First-principles data

[r²SCAN+rVV10] Rh_5 cluster on α-cristobalite SiO2(101) (4.9 NH2/nm²), lowest-energy structure found, unreacted with the surface (remark: this method missed its lab check; rests on an intact structure that is metastable against reacting with the surface; the surface is metastable, as it has a lower form): ΔE of fission into supported clusters of size 3 and 2 = 1.94 eV